{"compound": "MgMo2Si2", "space_group": "P4/mbm", "system": "Ta substituting for Mo, 1 in 12", "method": "DFT-r2SCAN", "DOS near EF (about ±0.4 eV) [states/eV per atom]": 0.206}
{"compound": "PbS2Sn", "system": "(10-10) slab, parent-cubic {211} orientation, thickness of about 8 Å, with replacement of the outermost lead by zinc", "method": "DFT-PBEsol", "average nearest-neighbour interatomic distance [angstrom]": 2.568, "distance between the outermost atomic planes [angstrom]": 7.231, "dNN between a substituted site and the rest of the film [angstrom]": 2.231}
{"compound": "Nb8Sn", "space_group": "I4/mmm", "method": "DFT-r2SCAN", "DOS near EF (about ±0.4 eV) [states/eV per atom]": 1.016}
{"compound": "HfZr6In", "space_group": "P-6m2", "system": "neutral Zr vacancy (site 2 of 2), 24-atom cell", "method": "DFT-r2SCAN", "mean outward NN displacement Δr around the defect [angstrom]": -0.005, "maximum host-atom displacement [angstrom]": 0.090}
{"compound": "In3MoZr4", "space_group": "P4/mmm", "system": "neutral V_Zr (12-fold site), 32-atom simulation cell", "method": "r²SCAN+D3(BJ)", "DOS near EF (about ±0.4 eV) [states/eV per atom]": 0.537}
{"compound": "Cl4Cs2O2Os", "space_group": "I4/mmm", "system": "S_Cl, 6.25% S-doped", "method": "DFT-HSE06", "calculated largest gap near EF [eV]": 2.188, "calculated E_LUMO − E_HOMO [eV]": 2.188, "total spin moment ms of the cell [μ_B]": 1, "largest on-site spin moment [μ_B]": 0.448}
{"compound": "cesium lead tribromide (CsPbBr3)", "space_group": "Cmcm", "method": "EV93", "remark": "doubtful: the result may have an error that comes from the set-up or the analysis", "average electron effective mass [mₑ]": 0.63}
{"compound": "AuMgY2", "system": "(110) slab, approximately 8 Å thick, with Pd on the outermost Au sites", "method": "v2-sregTM", "remark": "doubtful", "DOS near EF (about ±0.2 eV) [states/eV per atom]": 1.072}
{"compound": "Ba6O2PbSc", "space_group": "Fm-3m", "method": "LAK", "atomic volume [Å3/atom]": 36}
{"compound": "CGaMnMo", "space_group": "P63mc", "system": "neutral V_Mo, 32-atom simulation cell, with respect to the elemental phases", "method": "PET-OMat-S (machine-learned potential)", "formation enthalpy [eV]": 1.7}
{"compound": "Ca6FNSn2", "space_group": "I4/mmm", "system": "As_Sn, 1 in every 6 substituted", "method": "DFT-HSE06", "remark": "doubtful: it includes the strain energy of another functional's geometry", "substitutional energy [eV]": 0.2}
{"compound": "GeSi5(001) slab", "space_group": "P21/m", "system": "H-terminated 9.5 Å slab", "method": "DFT (LDA)", "calculated smallest valence-to-conduction band gap at the same k-point [eV]": 0.976}
{"compound": "AsGa4In4P7", "space_group": "Cm", "method": "PET-OMAD-S (machine-learned potential)", "E_form [eV/atom]": -0.3}
{"compound": "Ni8Ru(101) slab", "space_group": "I4/mmm", "system": "thickness t = 12.7 Å", "method": "DFT-HSE06", "calculated band gap [eV]": 0.0}
{"compound": "AlB2BaGaO7", "space_group": "R3", "method": "SCAN", "remark": "doubtful: it includes the strain energy of another functional's geometry", "formation energy referenced to the R32 phases of BaGa2B2O7 and BaAl2B2O7 [meV atom⁻¹]": -2.999}
{"compound": "Hf2Se3", "space_group": "R-3", "method": "DFT-r2SCAN", "unit-cell parameter a [angstrom]": 6.475, "unit-cell edge length c [angstrom]": 18.84, "theoretical density [g/cc]": 8.651, "average nearest-neighbour interatomic distance [angstrom]": 2.680, "mean separation ⟨d⟩ between hafnium and its 6 closest neighbors [angstrom]": 2.692}
{"compound": "AlMgRh2", "space_group": "P4/mmm", "system": "Cd_Mg, 1 in every 8 substituted", "method": "optB88-vdW", "remark": "doubtful: it includes the strain energy of another functional's geometry", "substitutional energy [eV]": 0.8}
{"compound": "AlRh2Ta(100) slab", "space_group": "I4/mmm", "system": "thickness t = 8.1 Å", "method": "mBEEF", "surface formation energy [J/m^2]": 2.4}
{"compound": "Li2PbF6", "space_group": "P-31m", "method": "DFT-PBEsol", "atomic volume [Å3/atom]": 11}
{"compound": "L21 AlMnRh2(110) slab", "system": "thickness t = 4.2 Å", "method": "optB86b-vdW", "WF [eV]": 4.9}
{"compound": "lithium hexafluorostannate (Li2SnF6)", "space_group": "P321", "method": "DFT-HSE06", "average electron effective mass [mₑ]": 0.75}
{"compound": "CoPtF6", "space_group": "R-3", "system": "Cr substituting for Co, 1 in 4", "method": "SCAN+rVV10", "remark": "doubtful", "calculated largest gap near EF [eV]": 0.711}
{"compound": "Mo6GaSi", "space_group": "Pm-3", "system": "As substituting for Si, 1 in 4", "method": "DFT-r2SCAN", "substitutional energy [eV]": 0.9}
{"compound": "Sc4As2PSe", "space_group": "P4/mmm", "method": "DFT-HSE06", "DOS near EF (about ±0.4 eV) [states/eV per atom]": 0.189, "shear modulus (VRH average) [GPa]": 66.34, "modulus of elasticity (Hill average) [GPa]": 162.1, "frequency of the highest optical mode at Γ in the computed cell [cm⁻¹]": 286.9, "formation energy referenced to the Pm-3m phases of Sc4As3Se and Sc4P3Se [meV atom⁻¹]": 6.308, "Poisson's ratio from the Hill-averaged bulk and shear moduli": 0.221}